Calculated properties

[r2SCAN] 4H-SiC (P63mc) with Bi on 1.56% of the C sites (7.6×10²⁰ cm⁻³), periodic array of neutral dopants, site beside 4 Si (hexagonal), at the undoped r2SCAN lattice, a competing form, moved to the site beside 4 Si (quasi-cubic), site symmetry 3m (remark: not checked against measurements): energy above the most stable configuration (3m site symmetry) = 0.05 eV, average Bi nearest-neighbor distance = 2.355 Å, length of the shortest bond to bismuth = 2.354 Å, longest Bi nearest-neighbor bond length = 2.355 Å, displacement of the Bi atom from its ideal lattice site = 0.05 Å